Computed values

Compound & Symmetry & Method & Average interband ε₂ between 800 and 2500 nm \\
\hline
tetragonal Ca$_2$Rh$_5$GaB$_2$ & No. 127 & r2SCAN meta-GGA & 30 \\
orthorhombic Zr$_6$Zn$_5$In & No. 71 & r2SCAN meta-GGA & 29 \\
Pd6InAs & P4/mmm & r2SCAN meta-GGA & 49 \\
tetragonal Zr$_2$Ni$_3$PtSi$_4$ & No. 115 & r2SCAN meta-GGA & 25 \\
hexagonal Zr$_4$ZnGaN$_2$ & No. 187 & r2SCAN meta-GGA & 37 \\
Pd5AuGe & P4/mmm & r2SCAN meta-GGA & 31 \\
orthorhombic VRh$_2$Pt & No. 40 & r2SCAN meta-GGA & 54 \\
rhombohedral BaIr$_3$Si$_7$ & No. 167 & r2SCAN meta-GGA & 16 \\
tetragonal NdRuSi$_3$ & No. 107 & r2SCAN meta-GGA & 27 \\
tetragonal NiPtSi$_2$ & No. 99 & r2SCAN meta-GGA & 20 \\
tetragonal EuCrO$_4$ & No. 141 & r2SCAN meta-GGA & 3.9 \\
orthorhombic Sc$_4$AuCBi & No. 63 & r2SCAN meta-GGA & 23 \\
tetragonal YMnCoP$_2$ & No. 119 & r2SCAN meta-GGA & 26 \\
Pt7Ag6 & R-3m & r2SCAN meta-GGA & 50 \\
monoclinic ScPtGaGe & No. 12 & r2SCAN meta-GGA & 27 \\
AuSnTe & Pca21 & r²SCAN+rVV10 & 30 \\
hexagonal Nb & No. 194 & r2SCAN meta-GGA & 56 \\
rhombohedral LaAmO$_4$ & No. 166 & r2SCAN meta-GGA & 5.3 \\
orthorhombic ScRuPtZn & No. 47 & r2SCAN meta-GGA & 27 \\
monoclinic PdCuAg & No. 12 & r2SCAN meta-GGA & 15 \\
Ta2NbSi6 & C222 & r2SCAN meta-GGA & 15 \\
monoclinic Mg$_2$CuSi$_2$ & No. 12 & r2SCAN meta-GGA & 15 \\
Ba2Ag3AuSb4 & P-4m2 & r²SCAN+rVV10 & 14 \\
tetragonal Ta$_4$Ru$_5$Zn & No. 123 & r2SCAN meta-GGA & 32 \\
Ti3IrN & Cmcm & r2SCAN meta-GGA & 40 \\
Y3Cu2Sn4 & C2/m & r2SCAN meta-GGA & 27 \\
orthorhombic Sc$_6$PdGa$_5$ & No. 65 & r2SCAN meta-GGA & 30 \\
tetragonal YMnRuSi$_2$ & No. 119 & r2SCAN meta-GGA & 23 \\
UCoGe & P63/mmc & r2SCAN meta-GGA & 28 \\
monoclinic Ti$_3$Zn$_2$Ga$_4$ & No. 12 & r2SCAN meta-GGA & 29 \\
tetragonal Y$_5$Sc$_4$Ir$_4$ & No. 87 & r2SCAN meta-GGA & 34 \\
tetragonal Cu$_4$Zn & No. 87 & r2SCAN meta-GGA & 0.88 \\